Simulation summary

cubic SnCsCl₃ / r2SCAN + SOC (remark: The undoped crystal's own electrons and holes change the coefficient by 10 μV/K or more up to 10¹⁸ per cm³ at 900 K, and the second set's often at heavier doping and lower temperature too. Those values hang on the gap, and on giving electrons and holes the same relaxation time. r2SCAN usually makes a gap too narrow. HSE06 gives these bands a gap of 0.81 eV) / number density of carriers of each sign without doping at 300 K 7.2e+13 cm^-3 / number density of carriers of each sign without doping at 600 K 3e+16 cm^-3 / number density of carriers of each sign without doping at 900 K 3.3e+17 cm^-3
FeSr₂O₃Br [P4/nmm] / r2SCAN+U+rVV10 / phonon free energy Fph(50 K) 47 meV/atom / phonon free energy Fph(100 K) 44 meV/atom / phonon free energy Fph(200 K) 30 meV/atom / phonon free energy Fph(298 K) 6 meV/atom / phonon free energy Fph(600 K) -105 meV/atom / phonon free energy Fph(1000 K) -311 meV/atom
LaRu3B2 [P6/mmm] / r2SCAN / combined compliance S11 + S12 (0 K) 2.37 1/TPa / S13 at 0 K -0.90 1/TPa / S33 at 0 K 3.49 1/TPa
V₂FeAgO₇ [P-1], at 300 K / r2SCAN+U / lattice thermal conductivity κL in the a direction 1.7 W/m·K / κL along b 1.7 W/m·K / κL along c 1.6 W/m·K
Mn₃CoO₈ [P6₃mc] / r2SCAN+U / phonon free energy Fph(50 K) 83 meV/atom / phonon free energy Fph(100 K) 82 meV/atom / phonon free energy Fph(200 K) 78 meV/atom / phonon free energy Fph(298 K) 67 meV/atom / phonon free energy Fph(600 K) 3 meV/atom / phonon free energy Fph(1000 K) -135 meV/atom
HoPdZn [P-62m] / r2SCAN / one-dimensional r.m.s. amplitude of vibration of holmium atoms at 298 K 0.095 Å / one-dimensional r.m.s. amplitude of vibration of palladium atoms at 298 K 0.104 Å / one-dimensional r.m.s. amplitude of vibration of zinc atoms at 298 K 0.111 Å
AlSr₃P₃ [Cmce] / HSE06 / high-frequency dielectric constant 6.90 / refractive index n 2.63 / Δn 0.091 / reflectance in the transparent region below the gap 0.201 / electronic part of the polarisability (αel) 29.4 Å³ per formula unit
V₂MnAgO₇ [C2] / r2SCAN+U and HSE06 / elastic stiffness C46 3.2 GPa